First-principles data

| Compound | Symmetry | Theory | Enthalpy of formation [eV per atom] |
|---|---|---|---|
| Zr2WAu | Fm-3m | RPA@r2SCAN | -0.12 |
| intermetallic BaRu | P6_3/mmc | LAK | 0.32 |